DFT results

## sinoite (Si₂ON₂), silicon interstitial, in the growth limit that most favours this defect
r2SCAN with HSE06 band edges results
charge-state +4 formation energy (EF at the VB maximum): -0.77 eV

## Sr2Sb2O2Se3 [C2/m], F on O's site, in the growth that favours it most
r2SCAN with HSE06 band edges results
remark: further charges may be stable; By its imaginary polar vibration the perfect crystal would distort at 0 K, and these numbers are for the undistorted form
charge-state +1 formation energy (EF at the VB maximum): 0.42 eV

## barium gallium fluoride (BaGaF₅) [P2₁2₁2₁], praseodymium on the barium site, in the growth limit that most favours this defect
r2SCAN with HSE06 band edges results
charge-state +1 formation energy (EF at the VB maximum): -4.88 eV
charge-state 0 formation energy (EF at the VB maximum): 2.89 eV
charge-state -1 formation energy (EF at the VB maximum): 9.58 eV

## rutile SnO₂ [P4₂/mnm], interstitial zinc atom, in the growth limit that most favours this defect
r2SCAN with HSE06 band edges results
remark: further charges may be stable
charge-state +1 formation energy (EF at the VB maximum): -0.68 eV

## strontium scandium oxide (Sr₃Sc₂O₆) [I4/mmm], magnesium on the scandium site, in the growth limit that most favours this defect
r2SCAN with HSE06 band edges results
charge-state 0 formation energy (EF at the VB maximum): 1.09 eV

## post-aragonite BaCO₃, interstitial copper atom, in the growth limit that most favours this defect
r2SCAN with HSE06 band edges results
remark: further charges may be stable
charge-state +2 formation energy (EF at the VB maximum): -0.98 eV
charge-state +1 formation energy (EF at the VB maximum): 0.21 eV

## BaSiN₂ [Cmce], nitrogen interstitial, in the growth limit that most favours this defect
r2SCAN with HSE06 band edges results
charge-state +1 formation energy (EF at the VB maximum): 2.67 eV

## MgBaTe₂O₇ [Ama2], carbon on the oxygen site, 4b site (0.25, 0.49, 0.96), under growth conditions most favorable to the defect
r2SCAN with HSE06 band edges results
remark: further charges may be stable
charge-state +4 formation energy (EF at the VB maximum): -2.35 eV
charge-state +3 formation energy (EF at the VB maximum): -0.40 eV
charge-state +1 formation energy (EF at the VB maximum): 3.85 eV

## orthorhombic SnSrO₃ [Pnma], chlorine on the oxygen site, Wyckoff 4c, x = 0.49, y = 0.25, z = 0.57, in the chemical potential limit that most favors the defect
r2SCAN with HSE06 band edges results
remark: further charges may be stable
charge-state +1 formation energy (EF at the VB maximum): -0.29 eV

## β-La2WO6 [P212121], Nb on W's site, site 4a at 0.05 0.73 0.82, in the growth that favours it most
r2SCAN with HSE06 band edges results
charge-state 0 formation energy (EF at the VB maximum): 1.55 eV
charge-state -1 formation energy (EF at the VB maximum): 2.59 eV

## YSbSe₃ [P2₁/m], manganese on the antimony site, in the growth limit that most favours this defect
r2SCAN+rVV10 with HSE06 band edges results
remark: further charges may be stable
charge-state -1 formation energy (EF at the VB maximum): 0.92 eV

## Sn(IO3)4 [P-1], Sb on Sn's site, in equilibrium with the phases into which the crystal would decompose
r2SCAN+rVV10 with HSE06 band edges results
charge-state 0 formation energy (EF at the VB maximum): 1.61 eV

## MgPd2PtO6 [Cmmm], Pd on Pt's site, in equilibrium with the phases into which the crystal would decompose
r2SCAN with HSE06 band edges results
remark: further charges may be stable; Its formation energy is below zero at every Fermi level, so either the crystal takes up this defect in bulk, or a competing phase that would limit it isn't listed
charge-state 0 formation energy (EF at the VB maximum): -0.37 eV

## cadmium zinc oxide (Cd₂ZnO₃) [Imm2], chlorine on the oxygen site, 2b site (0, 0.5, 0.72), under growth conditions most favorable to the defect
r2SCAN with HSE06 band edges results
remark: further charges may be stable; Its formation energy is below zero at every Fermi level, so either the crystal takes up this defect in bulk, or a competing phase that would limit it isn't listed
charge-state +1 formation energy (EF at the VB maximum): -1.56 eV
charge-state 0 formation energy (EF at the VB maximum): -0.31 eV

## GaAlO3 [Pna21], Mg on Ga's site, site 4a at 0.18 0.84 0.19, in the growth that favours it most
r2SCAN with HSE06 band edges results
remark: further charges may be stable
charge-state 0 formation energy (EF at the VB maximum): 1.34 eV

## barium lanthanum zinc oxide (BaLa₂ZnO₅) [I4/mcm], yttrium on the barium site, in the growth limit that most favours this defect
r2SCAN with HSE06 band edges results
remark: further charges may be stable
charge-state +1 formation energy (EF at the VB maximum): -0.77 eV

## LaV2O6(IO3) [Pbcm], interstitial O, in equilibrium with the phases into which the crystal would decompose
r2SCAN with HSE06 band edges results
charge-state +1 formation energy (EF at the VB maximum): -0.05 eV

## Ca4NiO6 [R-3c], O vacancy, in equilibrium with the phases into which the crystal would decompose
r2SCAN with HSE06 band edges results
charge-state 0 formation energy (EF at the VB maximum): 1.89 eV

## indium gallium nitride (InGaN₂) [I-42d], nitrogen interstitial, Δμ from equilibrium with the host's decomposition products
r2SCAN with HSE06 band edges results
remark: further charges may be stable
charge-state +3 formation energy (EF at the VB maximum): 1.62 eV

## VNaO₂F₂ [P2₁], antisite vanadium on the sodium sublattice, in the growth limit that most favours this defect
r2SCAN with HSE06 band edges results
remark: further charges may be stable
charge-state +3 formation energy (EF at the VB maximum): -6.63 eV
charge-state +2 formation energy (EF at the VB maximum): -4.38 eV

## Sr₃Ba₃Sb₂N₂ [P6₃/mmc], antisite antimony on the nitrogen sublattice, in the growth limit that most favours this defect
r2SCAN+rVV10 with HSE06 band edges results
charge-state +1 formation energy (EF at the VB maximum): 3.13 eV
charge-state 0 formation energy (EF at the VB maximum): 3.37 eV

## CuAu-ordered Ga2AsP [P-4m2], Mn on Ga's site, in the growth that favours it most
r2SCAN with HSE06 band edges results
charge-state +1 formation energy (EF at the VB maximum): 1.32 eV
charge-state 0 formation energy (EF at the VB maximum): 0.99 eV
charge-state -1 formation energy (EF at the VB maximum): 1.48 eV

## Ba2VN3 [Cmce], Si on N's site, site 8f at 0 0.1 0.37, in the growth that favours it most
r2SCAN with HSE06 band edges results
charge-state 0 formation energy (EF at the VB maximum): 2.63 eV

## CaGe₄O₉ [C2], chromium on the germanium site, Wyckoff 4c, x = 0.22, y = 0.29, z = 0.32, in the chemical potential limit that most favors the defect
r2SCAN with HSE06 band edges results
charge-state +1 formation energy (EF at the VB maximum): -1.42 eV
charge-state 0 formation energy (EF at the VB maximum): 1.12 eV